- CrIBr2 (C2), AFM stacking of FM (100) layers: LDA (remark: doubtful: it includes the strain energy of another functional's geometry) energy referenced to the state obtained from a ferromagnetic (FM) initial guess 23.71 meV per Cr atom
- Cr2BiTe6 (P-31m), spins alternating (11-20) planes: LDA (remark: doubtful: it includes the strain energy of another functional's geometry) energy referenced to the state obtained from a ferromagnetic (FM) initial guess 60.24 meV per Cr atom
- CrRaS2 (P4/nmm), without spin polarization: LDA (remark: doubtful: it includes the strain energy of another functional's geometry) energy referenced to the state obtained from a ferromagnetic (FM) initial guess 682.3 meV per Cr atom
- Sr2CrTaO6 (P4/mbm), no spin: PBEsol+SOC (remark: doubtful: it includes the strain energy of another functional's geometry) energy referenced to the state obtained from a ferromagnetic (FM) initial guess 600.8 meV per Cr atom
- CrW2Te4Se2 (P3m1), without spin polarization: r2SCAN+rVV10 (remark: doubtful: the cells may differ in a second way, such as a distortion that only some of them made, so their differences needn't come from the stated change) energy referenced to the state obtained from a ferromagnetic (FM) initial guess 665.0 meV per Cr atom
- CrNb3Zr2N6 (P3m1), without spin polarization: HSE (remark: doubtful: it includes the strain energy of another functional's geometry) energy referenced to the state obtained from a ferromagnetic (FM) initial guess 1427 meV per Cr atom